[SevenNet-0 (machine-learned potential)] SnWO5 (#31), -3% biaxial strain in the (001) plane (remark: doubtful): volume = 14.3 Å³/atom
[r2SCAN] BaCaSb4O12 (P-31m) (remark: doubtful: it includes the strain energy of another functional's geometry): formation energy = -2.13 eV/atom